Simulation summary

According to optB88-vdW//rev-vdW-DF2, RuO4* dissociation to RuO3* + O* on Si/Ru(0001) with 11.8 Si atoms/nm² (1.02 nm² cell) (remark: the same calculation in rev-vdW-DF2 missed its lab check on clean surfaces' barriers; the layer has a lower arrangement that the search missed; the barrier may be too high, as the path starts above the reactants' lowest state; the saddle has no imaginary mode on a rigid slab; the surface itself rearranges; the layer rearranges into a lower form than its reference; the clean surface's value is doubtful) has a ΔE_TS relative to the clean surface (gas-phase reference for both) of -3.76 eV.